* Zr4O5N2 (#108): DFT-r2SCAN strongest Raman line 454 cm-1, strongest Raman line percent of area 13, strongest Raman line efficiency 210 ×10⁻⁹ per cm per sr, total Raman efficiency 1700 ×10⁻⁹ per cm per sr, mean electronic permittivity 5.98
* CoRu3 (#187), temperature: 600 K: DFT-r2SCAN median free path (heat carriers) 9.5 nm, median speed (heat carriers) 2.2 km/s, median lifetime (heat carriers) 4.4 ps